Formula, Space group, System, Functional, Remark, Result, lab value
intermetallic NbWMo6, P4/mmm, "neutral niobium vacancy (V_Nb), 32-site supercell, all Δμ = 0 relative to the elemental phases", HSE06, doubtful: it includes the strain energy of another functional's geometry, formation energy E_f 4.68 eV, -
(11-20) intermetallic AuSn2Bi surface, R3m, film thickness 6.4 Å, MACE-MPA-0 (machine-learned potential), -, surface energy per unit area 0.34 J/m2, -
intermetallic Nb3Mo3AgAl, R3, -, HSE03, -, density of states N(E) averaged over approximately EF ± 0.4 eV 0.884 states/eV per atom, -
BaIrPdIn2, Cmme, "Pb substituting for In (5-fold site), 1 in 12", HSE06, -, energy of substitution 0.23 eV, -
KAsF6, C2/m, -, HSE06, -, shortest interatomic distance 1.730 Å, -
Zn2In3, P4/mbm, "(100) surface, 10.8 Å film", r2SCAN, doubtful, density of states N(E) averaged over approximately EF ± 0.2 eV 0.449 states/eV per atom, -
Ga4BAs3Sb2, R3m, "neutral arsenic vacancy (V_As) (site 1 of 3), simulation box of 40 atoms", LDA, "doubtful: the moment doesn't fit the electron count, so bands are partly filled on this k-mesh", calculated gap between the highest occupied and lowest unoccupied levels 0.000 eV, -
(11-20) intermetallic Mg2Pd3Sn2 surface, R3m, film thickness 11.2 Å, HSE06, doubtful: it includes the strain energy of another functional's geometry, surface energy per unit area 1.00 J/m2, -
Ga4AlN5, Imm2, "C substituting for N (next to 4 Ga), 1 in 25", MACE-MPA-0+D3(BJ) (machine-learned potential), -, energy of substitution 2.86 eV, -
eta-Sn4Au, Ccce, -, PBEsol, -, ΔHf -0.13 eV atom⁻¹, Sn4Au (phase not stated): formation enthalpy = -9.25 kcal/mol (298.15 K)
V4O9N, P1, middle one of the dopant pairs, LDA, doubtful: it includes the strain energy of another functional's geometry, binding energy Eb of the defect pair (negative for attraction) -4.062 eV, -
Ga2Al2NP3, R3m, "(11-20) surface, 5.5 Å film", PBEsol, -, ionization energy 5.41 eV, -
hafnium iron germanide (HfFe4Ge2), P42/mnm, -, HSE06, -, calculated band gap Eg 0.00 eV, -
MoSi5C6, P3m1, "neutral Si vacancy (site 3 of 5), 48-atom cell, from the pure elements", PET-MAD-S 1.6 (machine-learned potential), -, formation energy E_f 7.52 eV, -
barium hafnium sulfide (Ba2HfS4), P21/m, "substitutional phosphorus impurity at the sulfur site (P_S) (site 1 of 3), 1 of 16 replaced", r²SCAN+D3(BJ)-ATM, -, cell spin magnetic moment 1 Bohr magnetons; maximum local spin moment 0.478 Bohr magnetons, -
Al4In4S7I, P1, two dopants in close proximity, rMS-RPBEl, doubtful: it includes the strain energy of another functional's geometry, binding energy Eb of the defect pair (negative for attraction) 0.495 eV, -